crystal	space group	theory	result
HgInPSe	R3m	DFT-r2SCAN	magnetic moment per atom 0.00 μB/atom
Ti3InN	Pm-3m	DFT-r2SCAN	C*_ab 3; CIELAB L* 77; a* value -2; b* -3; lowest plasma energy ħω_p over all polarisations 0.95 eV; ratio of the second-largest to the largest principal plasma energy 0.97
HfTa5Nb6(123) surface	Immm	DFT-r2SCAN	electron work function 4.64 eV
TiNb5C6	C2/m	DFT-r2SCAN	modulus of rigidity (G) 214 GPa; E 519 GPa